{"compound": "hexagonal YRh5", "space_group": "P6/mmm", "system": "r2SCAN structure", "method": "GGA-PBEsol", "areal ballistic conductance for transport normal to the (0001) plane [×10¹⁵ S/m²]": 1.15, "areal ballistic conductance for transport normal to the (10-10) plane [×10¹⁵ S/m²]": 0.884, "areal ballistic conductance for transport normal to the (11-20) plane [×10¹⁵ S/m²]": 0.919, "areal ballistic conductance for transport normal to the (10-11) plane [×10¹⁵ S/m²]": 1.12}
{"compound": "tetragonal BaAl2Ge2", "space_group": "I4/mmm", "system": "r2SCAN structure", "method": "r²SCAN", "areal ballistic conductance for transport normal to the (001) plane [×10¹⁵ S/m²]": 0.123, "areal ballistic conductance for transport normal to the (100) plane [×10¹⁵ S/m²]": 0.142, "areal ballistic conductance for transport normal to the (110) plane [×10¹⁵ S/m²]": 0.139, "areal ballistic conductance for transport normal to the (101) plane [×10¹⁵ S/m²]": 0.142, "areal ballistic conductance for transport normal to the (111) plane [×10¹⁵ S/m²]": 0.140}
{"compound": "cubic CaTl3", "space_group": "Pm-3m", "system": "r2SCAN structure", "method": "r2SCAN + SOC", "areal ballistic conductance for transport normal to the (001) plane [×10¹⁵ S/m²]": 0.453, "areal ballistic conductance for transport normal to the (110) plane [×10¹⁵ S/m²]": 0.474, "areal ballistic conductance for transport normal to the (111) plane [×10¹⁵ S/m²]": 0.474}
{"compound": "Y2Ir3Ge5", "space_group": "Ibam", "system": "r2SCAN structure, axes c < a < b", "method": "GGA-PBEsol", "areal ballistic conductance for transport normal to the (001) plane [×10¹⁵ S/m²]": 0.255, "areal ballistic conductance for transport normal to the (100) plane [×10¹⁵ S/m²]": 0.232, "areal ballistic conductance for transport normal to the (010) plane [×10¹⁵ S/m²]": 0.253, "areal ballistic conductance for transport normal to the (110) plane [×10¹⁵ S/m²]": 0.256, "areal ballistic conductance for transport normal to the (101) plane [×10¹⁵ S/m²]": 0.251, "areal ballistic conductance for transport normal to the (011) plane [×10¹⁵ S/m²]": 0.258}
{"compound": "orthorhombic YNi4Si", "space_group": "Cmmm", "system": "with the a axis shorter than b", "method": "GGA-PBEsol", "remark": "not checked against measurements", "areal ballistic conductance for transport normal to the (111) plane [×10¹⁵ S/m²]": 0.680, "orientation-averaged ballistic conductance per unit area [×10¹⁵ S/m²]": 0.692}
{"compound": "tetragonal Nb3Be2", "space_group": "P4/mbm", "system": "r2SCAN structure", "method": "r2SCAN + SOC", "areal ballistic conductance for transport normal to the (001) plane [×10¹⁵ S/m²]": 0.891, "areal ballistic conductance for transport normal to the (100) plane [×10¹⁵ S/m²]": 0.732, "areal ballistic conductance for transport normal to the (110) plane [×10¹⁵ S/m²]": 0.679, "areal ballistic conductance for transport normal to the (101) plane [×10¹⁵ S/m²]": 0.877, "areal ballistic conductance for transport normal to the (111) plane [×10¹⁵ S/m²]": 0.854}
{"compound": "orthorhombic Rb2Zn5Sb4", "space_group": "Cmcm", "system": "r2SCAN structure, axes b < a < c", "method": "r²SCAN", "remark": "without dispersion, so weakly bound layers or chains may lie too far apart; its Fermi surface is small, so slight doping could change this greatly; it has a gap, or nearly one, in some functional, so may be no metal", "areal ballistic conductance for transport normal to the (111) plane [×10¹⁵ S/m²]": 0.0118}
{"compound": "cubic Ti3AlC", "space_group": "Pm-3m", "system": "r2SCAN structure", "method": "GGA-PBEsol", "remark": "the lattice has imaginary phonons at 295 K in one or more functionals", "areal ballistic conductance for transport normal to the (001) plane [×10¹⁵ S/m²]": 0.484, "areal ballistic conductance for transport normal to the (110) plane [×10¹⁵ S/m²]": 0.448, "areal ballistic conductance for transport normal to the (111) plane [×10¹⁵ S/m²]": 0.447}
{"compound": "Zr3Al", "space_group": "Pm-3m", "method": "RPBE", "remark": "not checked against measurements", "areal ballistic conductance for transport normal to the (001) plane [×10¹⁵ S/m²]": 0.504, "areal ballistic conductance for transport normal to the (110) plane [×10¹⁵ S/m²]": 0.504, "areal ballistic conductance for transport normal to the (111) plane [×10¹⁵ S/m²]": 0.485, "orientation-averaged ballistic conductance per unit area [×10¹⁵ S/m²]": 0.502}
{"compound": "epsilon-Au3In", "system": "with the a axis shorter than b", "method": "RPBE", "remark": "not checked against measurements", "areal ballistic conductance for transport normal to the (111) plane [×10¹⁵ S/m²]": 0.784, "orientation-averaged ballistic conductance per unit area [×10¹⁵ S/m²]": 0.776}
{"compound": "C14 WBe2", "system": "r2SCAN structure", "method": "GGA-PBEsol", "areal ballistic conductance for transport normal to the (0001) plane [×10¹⁵ S/m²]": 0.523, "areal ballistic conductance for transport normal to the (10-10) plane [×10¹⁵ S/m²]": 0.397, "areal ballistic conductance for transport normal to the (11-20) plane [×10¹⁵ S/m²]": 0.403, "areal ballistic conductance for transport normal to the (10-11) plane [×10¹⁵ S/m²]": 0.431}
{"compound": "filled skutterudite LaPt4Ge12", "system": "r2SCAN structure", "method": "r²SCAN", "areal ballistic conductance for transport normal to the (001) plane [×10¹⁵ S/m²]": 0.425, "areal ballistic conductance for transport normal to the (110) plane [×10¹⁵ S/m²]": 0.444, "areal ballistic conductance for transport normal to the (111) plane [×10¹⁵ S/m²]": 0.447}
{"compound": "cubic Nb3Ni2Si", "space_group": "Fd-3m", "system": "r2SCAN structure", "method": "HSE06", "areal ballistic conductance for transport normal to the (001) plane [×10¹⁵ S/m²]": 0.219, "areal ballistic conductance for transport normal to the (110) plane [×10¹⁵ S/m²]": 0.223, "areal ballistic conductance for transport normal to the (111) plane [×10¹⁵ S/m²]": 0.228}
{"compound": "hexagonal YRhIn", "space_group": "P-62m", "system": "r2SCAN structure", "method": "LAK", "areal ballistic conductance for transport normal to the (0001) plane [×10¹⁵ S/m²]": 0.481, "areal ballistic conductance for transport normal to the (10-10) plane [×10¹⁵ S/m²]": 0.307, "areal ballistic conductance for transport normal to the (11-20) plane [×10¹⁵ S/m²]": 0.311, "areal ballistic conductance for transport normal to the (10-11) plane [×10¹⁵ S/m²]": 0.478}
{"compound": "rhombohedral KCu4Sb2", "space_group": "R-3m", "system": "r2SCAN structure", "method": "HSE06", "areal ballistic conductance for transport normal to the (0001) plane [×10¹⁵ S/m²]": 0.0163, "areal ballistic conductance for transport normal to the (10-10) plane [×10¹⁵ S/m²]": 0.411, "areal ballistic conductance for transport normal to the (11-20) plane [×10¹⁵ S/m²]": 0.388, "areal ballistic conductance for transport normal to the (10-11) plane [×10¹⁵ S/m²]": 0.408}
{"compound": "Zr2InN", "space_group": "P63/mmc", "system": "r2SCAN structure", "method": "r2SCAN + SOC", "areal ballistic conductance for transport normal to the (0001) plane [×10¹⁵ S/m²]": 0.400, "areal ballistic conductance for transport normal to the (10-10) plane [×10¹⁵ S/m²]": 0.380, "areal ballistic conductance for transport normal to the (11-20) plane [×10¹⁵ S/m²]": 0.379, "areal ballistic conductance for transport normal to the (10-11) plane [×10¹⁵ S/m²]": 0.389}